formula	space group	system	theory	remark	result
gaseous Mo(C2H5)I3	-	-	ωB97M-V//ωB97X-D3(BJ)	the singlet is spin-contaminated, so the true gap may be twice this	energy of the singlet state with respect to the triplet state 33.5 kJ mol⁻¹
adsorbate-free Ta (110) facet	-	N atom (bonded to 5 Ta of the surface) of reacted NO (split into N (on Ta) and O (on Ta)), surface coverage 0.81 nm⁻²	PBEsol ΔSCF on r²SCAN+rVV10 geometries	not checked against measurements; other products may be lower	XPS chemical shift of N 1s vs. N bonded to 3 H in NH3(g) (adsorbate-free surface work function added) -3.22 eV
unsupported 8-cation-layer ZrO2 (101) slab cleaved from the monoclinic P21/c phase	-	double-sided H2O adsorption, 3 per side per 42 Å² cell	r²SCAN+rVV10	not checked against measurements; sensitive to the arrangement of H	absolute vacuum-level difference between the two surfaces 0.01 eV; Δ(E_vac − E_VBM) relative to the bare film (bulk VBM, mean of the two faces) -0.02 eV
zincblende gallium arsenide	-	Se-H pair (Se_As–H_i), charge +1, spin 1/2, about C3v symmetry, nucleus: H with 1 Ga at 1.69 Å and 1 Se at 1.76 Å, part of the defect, 1.76 Å from the atom with the most spin	DFT-HSE06	this charge is never the stable one	isotropic component of the ¹H hyperfine tensor 207 MHz; electron–nuclear dipolar coupling A_dip of ¹H (A∥ = A_iso + 2A_dip) 15.3 MHz; net spin within the atom's Voronoi cell 0.222 electrons; s contribution to the site's PAW-sphere spin magnetisation 0.054 electrons; l = 1 component of the spin population in the atom's PAW sphere 0.009 electrons
solid Ni(C12H28NP2SeTe)2 (C12H28NP2SeTe has SMILES CC(C)P(=[Se])(N=P([Te-])(C(C)C)C(C)C)C(C)C)	-	molecular crystal, space group P-1, 1 formula unit per primitive cell	rev-vdW-DF2	this method missed its lab check on differences between like compounds	ΔE_ZPE (gas minus crystal) -2.7 kJ mol⁻¹
ordered Sc0.125Al0.875N	Cm, #8	substitutional Pt on the Al site, ordered alloy, Wyckoff position 2a, coordinated by 4 N at an average distance of 1.91 Å	DFT-HSE06	-	Pt–N nearest-neighbour bond length for charge +2 1.94 Å; magnitude of the Pt displacement from its lattice site for defect charge +2 0.36 Å; Pt–N nearest-neighbour bond length for charge +1 2.02 Å; magnitude of the Pt displacement from its lattice site for defect charge +1 0.39 Å; Pt–N nearest-neighbour bond length for charge 0 2.09 Å; magnitude of the Pt displacement from its lattice site for defect charge 0 0.36 Å
reconstructed m-HfO2(001) (initially bare) with 0.9 per nm² of O→2 Br substitutions	-	recoil ejection of HfBr from the surface, outward kick normal to the surface on all of HfBr including shared ligands, 5 Hf-O and 2 Br-Hf bonds to the surface, Hf 1.92 Å below the highest atom, A = 1.06 nm², T = 0 K	r²SCAN molecular dynamics	not checked against measurements	outward E_kin of HfBrO2 after escape (estimate for 20.49 eV recoil) 0.09 eV; outward E_kin of HfBrO2 after escape (estimate for 23.96 eV recoil) 4.7 eV; outward E_kin of HfBrO2 after escape (estimate for 30.47 eV recoil) 12.17 eV
CH3OH adsorbed on Ru(10-15) precovered with 0.6 cymene per nm²	-	1.69 nm² cell, cymene: p-cymene	rev-vdW-DF2	this method missed its lab check on clean surfaces; the search may have missed a lower arrangement of the layer	energy of adsorption (negative = exothermic) -0.94 eV
fluorite calcium fluoride	-	substitutional Na on the Ca site, total spin moment of 1 μB in the 0 charge state and 0 μB in the -1 charge state	DFT-r2SCAN	-	configuration coordinate displacement ΔQ for the 0/-1 transition 3.97 amu^½ Å; maximum displacement of any atom between the q = 0 and q = -1 geometries 0.41 Å
silicon (100)-(2×1) surface whose dimers each carry one NH2 and one H, with NH2 always on the same side of the row	-	etch step (*Si)2(*SiH)Si(NH2) + HCl(g) → (*Si)2(*SiH)SiCl + NH3(g) (HCl replacing NH2), cell area 1.18 nm²	RPBE//r²SCAN+rVV10	r2SCAN+rVV10 missed its lab check on barriers; a higher saddle may lie on the way; the saddle covers only a later part of the step; the saddle covers only part of the step	backward activation energy E_a,b (adsorbed products as reference) 0.48 eV
W5Si3	I4/mcm	W5Si3-type structure, in shear on (010) along [001], other stresses relaxed	DFT-PBEsol	-	true shear stress τ at γ = 21% 17.3 GPa; true shear stress τ at γ = 22.5% 17.4 GPa; true shear stress τ at γ = 24.5% 17.3 GPa; true shear stress τ at γ = 28% 16.9 GPa
ordered In0.5Al0.5P	P-4m2, #115	Cl interstitial defect	G0W0@r²SCAN + r²SCAN relaxation energies	a lower state may be missing; a charge may not be stable; not converged with the cell's size; not checked against measurements	(1+/0) donor level above the valence band 1.40 eV; (0/1-) acceptor level above the valence band 1.40 eV
slab model of the orthorhombic Pca21 Hf0.5Zr0.5O2 (001) surface (free-standing, 6 cation layers)	-	polar axis c, Hf and Zr in alternating planes, 1×2 cell, with 2 OH⁻ on the positive face and 2 H⁺ on the negative face, doped with 1 Ba for Hf and 1 O vacancy per 53 Å² cell, dopants in the middle layers	r²SCAN+rVV10	not checked against measurements	average ECN of Ba 7.8; mean Ba–ligand bond length 2.623 Å; average Bader charge of Ba 1.55 e; smallest separation between barium and a vacant oxygen site 1.72 Å; average change in the vectors between bonded atoms far from any dopant 0.14 Å
non-crystalline In–Ga–Zn oxide with [In]:[Ga]:[Zn] = 3:1:1	-	Zn atom (bonded to 4 O; 2.73 Å from the defect) at an O vacancy with one H 2.1 Å away (charge -1; as H on metal; the missing O was bonded to 1 In and 3 Zn; the metals nearest to the vacant site are Zn at 1.6 Å, Zn at 1.9 Å, In at 2.0 Å, Zn at 2.7 Å and Zn at 3.3 Å)	DFT-r2SCAN	such values missed their lab check; a learned potential made the glass; it may ionize in a larger cell; metals trap two of the electrons, and in HSE06 such forms are almost never as stable as charge +1	⁶⁷Zn C_Q 27.2 MHz; quadrupole asymmetry parameter η 0.13
adsorbate-free amorphous InGaZnO4	-	recoil ejection of Ga from the surface, 1.16 nm² slab at 0 K, Ga launched along the outward normal from 1.28 Å below the top atom, 4 bonds to substrate O	HSE06 on r²SCAN geometries	not checked against measurements; a learned potential made the glass	energy cost of removing a neutral gallium atom with all atomic positions fixed 12.18 eV
the reaction cyclo[C(CH2CH3)(O)CHCHCHCH]* → (EtCp)* + O* on Ir(100)	-	-	harmonic transition-state theory on optB88-vdW//rev-vdW-DF2	the same calculation in rev-vdW-DF2 missed its lab check on barriers	log10 k_f(200 °C) in s⁻¹ 7.6; log10 k_f(300 °C) in s⁻¹ 8.6; log10 k_f(400 °C) in s⁻¹ 9.3; log10 of the reverse rate constant in s⁻¹ at 300 °C, per site at unit coverages 0.9
the gas-phase dissociative ionization e⁻ + TaCl4(Me-amd) → TaCl3(Me-amd)⁺ + Cl + 2 e⁻	-	Me-amd: N,N'-dimethylacetamidinato	ωB97M-V//ωB97X-D3(BJ)	not checked against measurements	0 K thermochemical threshold energy 9.86 eV
loss of Cl from SiCl4* giving SiCl3* + Cl* on Si-terminated MnP-type RhSi(011), axes b < a < c, pre-dosed with 12.6 Si per nm²	-	supercell area of 1.58 nm²	rev-vdW-DF2	this method missed its lab check on clean surfaces' barriers; the search may have missed a lower arrangement of the layer; the saddle is mainly another motion than the bond's breaking	activation barrier relative to the adsorbed reactant 0.47 eV; apparent activation energy relative to the gas-phase reactant 0.03 eV
gas-phase dissociative ionization e⁻ + c-C4H3F5 → C4H2F5⁺ (SMILES FC1[CH]C(F)(F)C1(F)F) (rearranged) + H + 2 e⁻	-	parent molecule: 1,1,2,2,3-pentafluorocyclobutane	CCSD(T)//ωB97X-D3(BJ)	-	0 K thermochemical threshold energy 12.58 eV
substitutional phosphorus on an tungsten site in a-W36Si14N50	-	site average	RPBE on r²SCAN geometries	not checked against measurements; a learned potential made the glass; some hops don't start from their lowest state; the glass settled further at some sites; sites were chosen for an easy hop of the host's atom	migration energy for exchange with a neighbouring W vacancy 0.95 eV
gaseous Ni(allyl)(hfac)⁺	-	doublet, rearranged, cation of: (allyl)(hexafluoroacetylacetonato)nickel	ωB97X-D3(BJ)	-	Hirshfeld charge of the nickel atom 0.30 e; Hirshfeld ρ_s(Ni) 0.97
B4 zinc oxide	-	substitutional Ir on the Zn site, charge 0, spin 3/2, about C3v symmetry, nucleus: O with 3 Zn at 1.96 to 1.97 Å and 1 Ir at 2.13 Å, 2.13 Å from the atom with the most spin	DFT-HSE06	-	l = 1 component of the spin population in the atom's PAW sphere 0.087 electrons
amorphous indium zinc oxide with an atomic In:Zn ratio of 2:1	-	O atom (bonded to 4 In; 3.27 Å from the defect) at an O vacancy (charge 0; the missing O was bonded to 4 In; nearest metals In at 2.0 Å, In at 2.0 Å, In at 2.5 Å, In at 2.6 Å and In at 3.3 Å)	DFT-r2SCAN	not checked against measurements; a learned potential made the glass; it may ionize in a larger cell; includes a lasting rearrangement of the glass; with the core hole its sign may differ	O 1s BE shift (initial state only) vs. mean O BE of the defect-free film 0.12 eV; O 1s binding energy shift in the initial-state approximation, relative to the same atom without the defect 0.20 eV
α-cristobalite SiO2(101) with 4.9 single silanols per nm²	-	band of the antisymmetric Si-O stretch of O bonded to C and Si (mixed with the skeletal bend at Si bonded to C and three O; 2 modes per cell) at the reacting site after the step O-H* + Si(nPr)(OMe)3 → O-Si(nPr)(OMe)2* + MeOH, 1.6 nm² cell	DFT-PBEsol	the product may have lower forms	⟨d⟩ of the stretching bonds 1.656 Å